Computed values

Crystal; Case; Theory; Remark; Shift of the onset of the O K-edge absorption (relative to the same atom without the defect) [eV]; Shift of the centroid of the O K-edge absorption (relative to the same atom without the defect) [eV]
underdense amorphous InGaZnO₄ of density 5.24 g/cm³; "O atom (neighbours Zn at 1.85 Å (which has 3 O), Ga at 1.90 Å (5 O), Ga at 1.95 Å (4 O); 3.53 Å from the defect) at an O vacancy (charge 0; the missing O was bonded to 1 In, 1 Ga and 1 Zn; nearest metals Ga at 1.5 Å, In at 1.9 Å, Zn at 3.0 Å, Zn at 3.4 Å and Zn at 3.7 Å)"; LAK with a full core hole on r2SCAN geometries; "such values missed their lab check; a learned potential made the glass"; -0.17; 0.19